rhombohedral ZrHf2C2 (R-3m) | r2SCAN, intrinsic part, bands filled at 300 K | SHC for spin along the spin-current direction (r2SCAN) 93 ħ/e S/cm | spin Hall conductivity (r2SCAN) -112 ħ/e S/cm
rhombohedral MgB (R-3m) | r2SCAN+rVV10 | magnetic moment per atom 0.0 Bohr magnetons per atom